DFT results

[r2SCAN+rVV10 with HSE06 band edges] monoclinic Ag₂CdGeTeSe₃ [Cm], Cd monovacancy: (0/−1) defect level above the top of the valence band = 0.30 eV, (0/−1) defect level below the bottom of the conduction band = 0.40 eV, (−1/−2) defect level above the top of the valence band = 0.31 eV, (−1/−2) defect level below the bottom of the conduction band = 0.39 eV
[r2SCAN with HSE06 band edges] cubic lanthanum zirconium oxide La₂Zr₂O₇ [Fd3̄m], Zr-on-La antisite defect (remark: further charges may be stable): (+1/−1) defect level above the top of the valence band = 4.41 eV, (+1/−1) defect level below the bottom of the conduction band = 1.19 eV, (−1/−3) defect level above the top of the valence band = 4.63 eV, (−1/−3) defect level below the bottom of the conduction band = 0.97 eV
[r2SCAN] NbVO5 [Pnma], (101) surface, ending in O over 2 O and V, from the bulk band edges: EA = 7.0 eV
[r2SCAN with HSE06 band edges] half-Heusler TiPtGe, P at the Ge position, under the most favorable growth conditions for the defect (remark: further charges may be stable): ΔHf (EF = E_VBM + Eg/2) = 0.49 eV
[r2SCAN+rVV10 on a learned potential's paths] monoclinic lanthanum yttrium selenide LaY₃Se₆ [P2₁/m], La vacancy migration, ion charge: 3, path: the easiest: E_mig = 1.52 eV
[r2SCAN with HSE06 band edges] tetragonal hafnium titanium oxide Hf₃TiO₈ [I4̄2m] (remark: only lower bounds): p-type Fermi-level pinning energy relative to the valence band maximum = 1.83 eV, n-type doping limit (E_CBM − EF) = 0.77 eV
[DD-RSH-CAM] NASICON-type RbSn₂(PO₄)₃, C at the O position, at (0.04, 0.22, 0.2), Wyckoff 18f: (+2/0) defect level above the top of the valence band = 5.00 eV, (+2/0) defect level below the bottom of the conduction band = 3.32 eV, (0/−1) defect level above the top of the valence band = 5.15 eV, (0/−1) defect level below the bottom of the conduction band = 3.17 eV, (−1/−2) defect level above the top of the valence band = 6.71 eV, (−1/−2) defect level below the bottom of the conduction band = 1.60 eV
[r2SCAN+rVV10] AuPS2 [Pm]: formation enthalpy = -0.1 eV atom⁻¹
[r2SCAN] monoclinic CaGe(PO₄)₂ [C2/c], (201̄) surface plane, top layer a half-occupied layer of CaO₂, then 2 O, P, GeO₂, P, 2 O, CaO₂ and 2 O, from the bulk band edges: ionization potential (IP) = 8.3 eV
[r2SCAN with HSE06 band edges] half-Heusler ScNiSb [F4̄3m], Te at the Sb position, under the most favorable growth conditions for the defect: formation energy (charge +1, Fermi level at VBM) = 0.04 eV, formation energy (charge 0, Fermi level at VBM) = 0.41 eV
[r2SCAN] monoclinic scandium aluminum nitride ScAl₃N₄ [Cm], (001) surface plane, top layer N, then Al: average surface energy = 2.57 J/m^2, mean tensile surface stress τ (in-plane average) = 1.1 N/m
[r2SCAN with HSE06 band edges] tetragonal TbBi₂O₄Br [P4/mmm], Bi-on-Tb antisite defect (remark: further charges may be stable): E_ZPL (electron capture, initial charge +1) = 1.67 eV, dFC (electron capture, initial charge state +1) = 0.64 eV, average phonon energy ⟨ħω⟩ for electron trapping at a defect of charge +1 = 64 meV, lower-bound estimate of the Huang–Rhys parameter S for electron trapping in charge state +1 = 10.0, classical electron capture barrier ΔEb (initial charge +1) = 0.42 eV, PL band maximum ħω_max for radiative capture of a CBM electron in charge state +1 = 1.04 eV
[r2SCAN with HSE06 band edges] YPS [Pnma], As on S's site, site 4c at 0.49 0.25 0.69, in the growth that favours it most: ΔHf (EF = E_VBM + Eg/2) = 1.35 eV
[r2SCAN with HSE06 band edges] BaAg2MgV2O8 [P-3], Mg vacancy: number of unpaired electrons per defect of charge +2 = 0.00, number of unpaired electrons per defect of charge +1 = 1, number of unpaired electrons per defect of charge 0 = 2, number of unpaired electrons per defect of charge -1 = 1, number of unpaired electrons per defect of charge -2 = 0.00
[r2SCAN with HSE06 band edges] ScAlCO [P63mc], Mg on Al's site, in the growth that favours it most (remark: further charges may be stable): formation energy (charge 0, Fermi level at VBM) = 2.02 eV, formation energy (charge -1, Fermi level at VBM) = 2.31 eV
[r2SCAN] Ca3Pd7Si4 [C2/m], (010) surface, ending in Ca3Pd7Si4 over Ca3Pd7Si4: workfunction = 3.7 eV